bare Cu(111) versus amorphous InGaZnO4 with 6.9 OH per nm², initial uptake of HfCl4 after the inhibitor (dimethylamino)trimethylsilane (100 Pa; a layer with a one-molecule gap in each cell wherever it stays), precursor at 10 Pa | transition-state theory on rev-vdW-DF2//r2SCAN+rVV10 (no better than guessing on published processes) (remark: this method missed its lab check on sticking probabilities; first steps on ideal surfaces, not a film's selectivity; one patch of a glass that a learned potential made; the limits are for a further step that takes 1 s or no time; the slab has a lower form; this approach missed its lab check on selectivity; uptake on InGaZnO4 is rough) | lower limit of log_10[R_uptake(Cu(111))/R_uptake(InGaZnO4)] at 150 °C -5.2 | lower limit of log_10[R_uptake(Cu(111))/R_uptake(InGaZnO4)] at 250 °C -5.8 | lower limit of log_10[R_uptake(Cu(111))/R_uptake(InGaZnO4)] at 350 °C -7.2 | upper bound of log_10(r_Cu(111)/r_InGaZnO4), r = uptake rate, at 150 °C 3.6 | upper bound of log_10(r_Cu(111)/r_InGaZnO4), r = uptake rate, at 250 °C 4.3 | upper bound of log_10(r_Cu(111)/r_InGaZnO4), r = uptake rate, at 350 °C 5.2